Ba2ScBiO6 (#148), +2% biaxial strain in the (0001) plane by mBEEF → cell volume per atom 15.4 Å³/atom
Ba2HfS2Se2 (I4/mmm), +2.4% biaxial strain in the (001) plane, other dimensions held by DFT-PBEsol → frequency of the lowest Γ-point optical mode (negative values denote imaginary frequencies) 45.84 cm^-1